Computed values

Q: What does DFT-r2SCAN give for Sr<sub>2</sub>CaWN<sub>4</sub> (Pmn2<sub>1</sub>) (remark: signs depend on the cell's orientation)?
A: The r33 (ionic) is 2.25 pm/V, the r13 (ionic) is -0.94 pm/V, the r23 (ionic) is -0.95 pm/V, the r51 (ionic) is -0.38 pm/V and the r42 (ionic) is -0.13 pm/V.

Task: estimate the DFT-r2SCAN result for CsUO<sub>3</sub>F (P2<sub>1</sub>/m) (at 300 kelvin).
Answer: v<sub>median</sub> of heat carriers along the axis of smallest κ 1.2 km s⁻¹ and median phonon lifetime (heat-carrying modes, minimum-κ direction) 7.4 ps